DFT results

Task: estimate the r2SCAN+rVV10 result for orthorhombic Cl2 I1 Zr1 (space group Pmmn).
Answer: volume 31.6 Å³ per atom